Calculated properties

With DFT-r2SCAN, we obtain for Hf6CI12 (R-3) a magnetization M of 0.0 μB/atom.
Calculations on TaLiCs2O4 (No. 36) with DFT-r2SCAN yield a magnetization M of 0.0 μB/atom.
With r2SCAN+rVV10, we obtain for CuGeAsTe (R3m) a magnetization M of 0.0 μB/atom.
Calculations on Mo7Sc2C9 (No. 187) with DFT-r2SCAN yield a magnetization M of 0.0 μB/atom.